First-principles data

compound, space group, theory, volume [Å³/atom]
La2MnTiO6, "Fm-3m, no. 225", PET-OMat-S (machine-learned potential), 12.6